r2SCAN+rVV10 run on ferroelectric Pca2_1 Hf0.5Zr0.5O2(001) film sandwiched between W(110) electrodes under short-circuit conditions, 8 cation planes thick, ordered alloy, bcc W strained to fit the film, abrupt single-domain model, polarization counted from cubic fluorite, with Hf in place of all the outermost cations at its top interface, polarized toward the top interface, at the interface that the polarization points away from (remark: not checked against measurements) finished: area-normalised count of contacts from film hafnium to electrode tungsten = 15.1 per nm², minimum Hf(film)–W(electrode) interatomic distance d_min = 2.95 Å, ⟨d⟩ of Hf(film)–W(electrode) contacts = 3.52 Å